Computed values

Task: estimate the r²SCAN+rVV10 on rescaled rev-vdW-DF2 geometries result for Zn_Ir in IrAl(110) (Al/Ir-terminated, site depth 4.4 Å) (remark: the same calculation in rev-vdW-DF2 missed its lab check on pure metals).
Answer: Zn-for-Ir substitution energy vs. solid zinc and iridium 2.13 eV

Task: estimate the RPBE on rescaled rev-vdW-DF2 geometries result for one P atom filling a monovacancy 0.7 Å beneath the Mo(111) surface (remark: the same calculation in rev-vdW-DF2 missed its lab check on pure metals).
Answer: energy change on replacing one molybdenum atom with phosphorus drawn from gaseous PH$_{3}$ less 3/2 H$_{2}$, the removed atom going to solid molybdenum -1.23 eV and seg. energy (ref. like site at depth 5.2 Å, negative favors this site) -1.77 eV

Task: estimate the BEEF-vdW on rescaled rev-vdW-DF2 geometries result for P in place of one Si atom 2.7 Å below the Si-terminated hexagonal MoSi2(10-11) surface (remark: the same calculation in rev-vdW-DF2 missed its lab check on pure metals).
Answer: energy change on replacing one silicon atom with phosphorus drawn from gaseous PH$_{3}$ less 3/2 H$_{2}$, the removed atom going to solid silicon 0.05 eV and seg. energy (ref. like site at depth 4.5 Å, negative favors this site) -0.09 eV

Task: estimate the r²SCAN+rVV10 on rescaled rev-vdW-DF2 geometries result for one Ni atom filling a monovacancy 5.4 Å beneath the Cu(100) surface (remark: the same calculation in rev-vdW-DF2 missed its lab check on pure metals).
Answer: substitution energy E$_{sub}$ (Ni from FM bulk Ni, Cu to bulk Cu) 0.03 eV

Task: estimate the r²SCAN+rVV10 on rescaled rev-vdW-DF2 geometries result for one tungsten atom incorporated on the nickel sublattice of NiSi at 0.5 Å below the Ni/Si-terminated (111) face (axes b < a < c) (remark: the same calculation in rev-vdW-DF2 missed its lab check on pure metals).
Answer: reaction energy for substituting W for Ni, consuming solid W and forming ferromagnetic solid Ni 2.30 eV and seg. energy (ref. like site at depth 4.0 Å, negative favors this site) 0.27 eV

Task: estimate the RPBE on rescaled rev-vdW-DF2 geometries result for As in place of one Ti atom 4.2 Å below the TiN(100) surface (remark: the same calculation in rev-vdW-DF2 missed its lab check on pure metals).
Answer: energy change on replacing one titanium atom with arsenic drawn from gaseous AsH$_{3}$ less 3/2 H$_{2}$, the removed atom going to solid titanium 6.18 eV

Task: estimate the BEEF-vdW on rescaled rev-vdW-DF2 geometries result for substitutional N at the Si site 0.4 Å below the Sc-terminated ScSi(010) surface (axes c < a < b, N relaxes off the site) (remark: the same calculation in rev-vdW-DF2 missed its lab check on pure metals; run without spin, though it may be magnetic; a host atom moved far off its site).
Answer: energy change on replacing one silicon atom with nitrogen drawn from gaseous NH$_{3}$ less 3/2 H$_{2}$, the removed atom going to solid silicon 1.10 eV and seg. energy (ref. like site at depth 5.4 Å, negative favors this site) -0.68 eV

Task: estimate the BEEF-vdW on rescaled rev-vdW-DF2 geometries result for a single Zr_Si defect 4.5 Å beneath the Si-terminated CoSi$_{2}$(111) surface (remark: the same calculation in rev-vdW-DF2 missed its lab check on pure metals; the thin clean slab is slightly more stable with its upper planes slid).
Answer: Zr-for-Si substitution energy vs. solid zirconium and silicon 0.49 eV and seg. energy (ref. like site at depth 6.1 Å, negative favors this site) -0.04 eV

Q: What does rev-vdW-DF2 give for one nitrogen atom incorporated on the cobalt sublattice of CoSi at 4.3 Å below the Co/Si-terminated (100) face (N relaxes off the site) (remark: this method missed its lab check on pure metals; the clean slab may be magnetic)?
A: The incorporation energy of N in place of Co (N supplied by gaseous NH$_{3}$ minus 3/2 H$_{2}$, removed atom added to the ferromagnetic Co crystal) is 3.86 eV.

Task: estimate the BEEF-vdW on rescaled rev-vdW-DF2 geometries result for substitutional In at the Nb site 4.1 Å below the Si-terminated NbSi$_{2}$(10$\bar{1}$2) surface (remark: the same calculation in rev-vdW-DF2 missed its lab check on pure metals).
Answer: energy change on replacing one niobium atom with indium drawn from gaseous InH$_{3}$ less 3/2 H$_{2}$, the removed atom going to solid niobium 2.37 eV

Q: What does BEEF-vdW on rescaled rev-vdW-DF2 geometries give for B_Sc in Al$_{3}$Sc(111) (Al/Sc-terminated, site depth 2.6 Å) (B relaxes off the site) (remark: the same calculation in rev-vdW-DF2 missed its lab check on pure metals)?
A: The energy change on replacing one scandium atom with boron drawn from gaseous BH$_{3}$ less 3/2 H$_{2}$, the removed atom going to solid scandium is 2.55 eV and the seg. energy (ref. like site at depth 4.9 Å, negative favors this site) is -0.45 eV.

Task: estimate the RPBE on r²SCAN geometries result for Ir_Cu in a-Cu$_{50}$Zr$_{50}$ (mean over sites) (remark: not checked against measurements; a learned potential made the glass).
Answer: E$_{sub}$ (vs. bulk Ir and bulk Cu) -1.48 eV

Q: What does RPBE on r²SCAN geometries give for Mo on Ru's site in amorphous Ru37Ta37N26 (mean over sites) (remark: not checked against measurements; a learned potential made the glass; only 2 sites gave a value)?
A: The E$_{sub}$ (vs. bulk Mo and bulk Ru) is 0.41 eV.

Q: What does BEEF-vdW on rescaled rev-vdW-DF2 geometries give for Si in place of one Pd atom in the top plane of the Pd(100) surface (remark: the same calculation in rev-vdW-DF2 missed its lab check on pure metals)?
A: The Si-for-Pd substitution energy vs. solid silicon and palladium is -2.11 eV and the seg. energy (ref. like site at depth 3.9 Å, negative favors this site) is -0.31 eV.

Q: What does r²SCAN+rVV10 on rescaled rev-vdW-DF2 geometries give for Ge in place of one Si atom 4.5 Å below the Si-terminated IrSi(011) surface (axes b < a < c) (remark: the same calculation in rev-vdW-DF2 missed its lab check on pure metals)?
A: The Ge-for-Si substitution energy vs. solid germanium and silicon is 0.85 eV.

Q: What does rev-vdW-DF2 give for a single F-for-Al substitution in the surface plane of RhAl(110) with mixed Al/Rh termination (F relaxes off the site) (remark: this method missed its lab check on pure metals; metastable, as the impurity lies over 1 eV lower away from the site)?
A: The energy to replace one aluminum atom with fluorine, referred to gaseous HF less half a molecule of H$_{2}$ and to solid aluminum is 2.82 eV and the seg. energy (ref. like site at depth 4.3 Å, negative favors this site) is -2.13 eV.